DFT results

scandium titanium nitride (ScTi2N2) [Immm, No. 71], (103) surface
functional: r2SCAN meta-GGA
specific surface energy: 1.60 J m⁻²

Li2Mn3Si3O10 [C2/c, No. 15], (100) surface
functional: r2SCAN meta-GGA
specific surface energy: 0.90 J m⁻²

cesium silver molybdenum sulfide (CsAgMoS4) [P2, No. 3], (10-1) surface
functional: r2SCAN+rVV10
specific surface energy: 0.20 J m⁻²

barium antimonide (Ba2Sb) [I4/mmm, No. 139], (110) surface
functional: r2SCAN+rVV10
remark: perhaps lowered by a distortion
specific surface energy: 0.44 J m⁻²

NaNi4O8 [C2/m], (20-3) surface
functional: r2SCAN meta-GGA
specific surface energy: 0.94 J m⁻²

Au2AgPb [Fm-3m], (311) surface
functional: r2SCAN+rVV10
remark: perhaps lowered by a distortion
specific surface energy: 0.92 J m⁻²

thallium bismuth telluride (Tl9BiTe6) [I4/m, No. 87], (112) surface
functional: r2SCAN+rVV10
specific surface energy: 0.36 J m⁻²

scandium tin oxide (ScSnO2) [R-3m, No. 166], (0001) surface
functional: r2SCAN meta-GGA
specific surface energy: 0.44 J m⁻²

K5NaHg3PbSn2 [C2/m, No. 12], (001) surface
functional: r2SCAN+rVV10
specific surface energy: 0.15 J m⁻²

chalcopyrite BeSiAs2 [I-42d, No. 122], (110) surface
functional: r2SCAN meta-GGA
specific surface energy: 1.00 J m⁻²

MgSb2S4 [C2/m], (10-2) surface
functional: r2SCAN+rVV10
specific surface energy: 0.33 J m⁻²

ZnGeSb2 [Pna2_1, No. 33], (120) surface
functional: r2SCAN+rVV10
specific surface energy: 0.61 J m⁻²

Ti2GeSi3 [C2221], (111) surface
functional: r2SCAN meta-GGA
specific surface energy: 1.67 J m⁻²

Y2Mn3Al intermetallic [R-3m, No. 166], (01-12) surface
functional: r2SCAN meta-GGA
specific surface energy: 1.44 J m⁻²

Mn4Al2B4O12Te [I-42m], (100) surface
functional: r2SCAN+U
specific surface energy: 1.36 J m⁻²

CdZn2TeSe2 [Cmc2_1, No. 36], (110) surface
functional: r2SCAN+rVV10
specific surface energy: 0.43 J m⁻²